First-principles data

crystal; space group; system; functional; remark; formation energy E_f [eV]
LaBi2AlO6; R3, #146; point defect La(Bi)× (site 1 of 2), 30-atom supercell, referenced to the pure elements; PBEsol; -; -5.35
CaRhCu4; F-43m, #216; point defect V(Rh)×, 24-atom supercell, referenced to the pure elements; r2SCAN; -; 0.91
Ta3W2N5; P-6m2, #187; point defect V(N)× (site 1 of 3), 40-atom supercell, referenced to the pure elements; r2SCAN; doubtful; 1.49
Ti4ZnInO2; P-6m2; neutral Zn-on-Ti antisite (site 2 of 2), 32-atom cell, from the pure elements; HSE06; doubtful: it includes the strain energy of another functional's geometry; 0.97
W2SeTe3; -; neutral W vacancy (next to 2 Se, 4 Te and 2 W) in a sheet, 36-atom cell, from the pure elements; HSE06; doubtful: it includes the strain energy of another functional's geometry; 2.59
Zn8SSeTe6; Pmm2, #25; point defect Te(Zn)× (next to 1 S, 1 Se and 2 Te), 32-atom supercell, referenced to the pure elements; HSE06; doubtful: it includes the strain energy of another functional's geometry; 3.63
TaNbCN; P3m1, #156; point defect V(C)× (site 3 of 3), 48-atom supercell, referenced to the pure elements; MACE-MPA-0 (machine-learned potential); -; 0.09
Y2AuIn8; P4/mmm; neutral C interstitial, 33-atom cell, from the pure elements; r²SCAN+D3(BJ)-ATM; -; 2.06
Na2BiInSe4; P2/m, #10; point defect Bi(Na)× (site 1 of 2), 32-atom supercell, referenced to the pure elements; PBEsol; -; 2.13
BaCo2Ga9; P6/mmm; neutral Ga-on-Co antisite, 24-atom cell, from the pure elements; HSE06; doubtful: it includes the strain energy of another functional's geometry; 2.94
AgIn2Te3I; P1, #1; point defect V(Te)× (next to 3 In), 28-atom supercell, referenced to the pure elements; LDA; doubtful: it includes the strain energy of another functional's geometry; 2.07
InGaPAs; P2, #3; point defect V(P)× (site 1 of 2), 24-atom supercell, referenced to the pure elements; PET-OMat-S (machine-learned potential); -; 2.09
TiCo2NiSi2; Pmn21, #31; point defect V(Co)× (4-fold site), 24-atom supercell, referenced to the pure elements; r2SCAN; -; 1.14
Hf3SSeTe4; P3m1, #156; point defect V(Hf)× (next to 3 S), 36-atom supercell, referenced to the pure elements; r²SCAN+rVV10; doubtful: the cell, or its vacuum, may be too small for this result; 5.08
Pb3Se2Te; P2/m, #10; point defect V(Te)×, 24-atom supercell, referenced to the pure elements; LDA; doubtful: it includes the strain energy of another functional's geometry; 2.25
ordered Ga0.5Al0.5Sb; Pmm2, #25; point defect V(Al)× (site 1 of 3), 24-atom supercell, referenced to the pure elements; HSE06; doubtful: it includes the strain energy of another functional's geometry; 3.17
LiO; P-6m2; neutral Li vacancy (site 2 of 2), 48-atom cell, O-rich; r2SCAN; -; 0.68
Mg4La5Ag; P4/mmm, #123; point defect Ag(i)×, 40-atom supercell, referenced to the pure elements; HSE06; doubtful: it includes the strain energy of another functional's geometry; 0.94
TaWSe4; P-6m2; neutral Se-on-W antisite, 24-atom cell, from the pure elements; r2SCAN; doubtful: it includes the strain energy of another functional's geometry; 4.49
NaMgSO4F; C2/c; neutral Mg-on-Na antisite, 32-atom cell, from the pure elements; HSE06; doubtful: it includes the strain energy of another functional's geometry; 3.51
Sr2Pt3PdAl4; P-4m2; neutral Al-on-Pt antisite (4-fold site), 30-atom cell, from the pure elements; r2SCAN; -; 2.09
RuRh2NiAl4; P4mm; neutral Rh vacancy (8-fold site), 32-atom cell, from the pure elements; PET-MAD-S 1.6 (machine-learned potential); -; 2.32
MgZr3Pd12; P4/mmm, #123; point defect Mg(Pd)× (site 3 of 5), 32-atom supercell, referenced to the pure elements; MACE-MPA-0 (machine-learned potential); -; 1.36
PtAu2; P-3m1, #164; point defect C(i)×, supercell size: 27 atoms, chemical potential limit: Pt-rich; PBEsol; -; 2.60
Mg2HgZn5S8; P3m1; neutral S vacancy (site 8 of 8), 64-atom cell, from the pure elements; r2SCAN; -; 4.28
HfZr3WC5; R3m, #160; point defect Hf(Zr)× (site 2 of 3), 30-atom supercell, referenced to the pure elements; r2SCAN; doubtful: the cells may differ in a second way, such as a distortion that only some of them made, so their differences needn't come from the stated change; -0.22
Ba4As; I4/m; neutral As vacancy, 25-atom cell, Ba-rich; HSE06; doubtful: it includes the strain energy of another functional's geometry; 0.62
ZnBr2 (zinc dibromide); -; point defect Zn(Br)× in a sheet, supercell size: 36 atoms, chemical potential limit: Zn-rich; r2SCAN; -; 1.97
RuRhPt6; P4/mmm, #123; point defect Ru(Rh)×, 32-atom supercell, referenced to the pure elements; HSE06; doubtful: it includes the strain energy of another functional's geometry; 0.48
Ti2Ir2Co2ZnAl; P-4m2; neutral Zn-on-Ti antisite (site 1 of 2), 32-atom cell, from the pure elements; PBEsol; -; 1.37
MnFe6Ga; P-6m2, #187; point defect He(i)×, 24-atom supercell, referenced to the pure elements; MACE-MPA-0 (machine-learned potential); -; 0.77
Ti5Ge3N; P63/mcm, #193; point defect V(Ti)× (8-fold site), 36-atom supercell, referenced to the pure elements; PET-OMat-S (machine-learned potential); -; 1.95